At the ωB97X-D3(BJ) level, gaseous Si(SiMe3)F3⁻ (doublet, anion of: trifluoro(trimethylsilyl)silane) (remark: the ion is at best metastable) shows a largest F-Si-Si angle (at the central atom) of 161 degrees.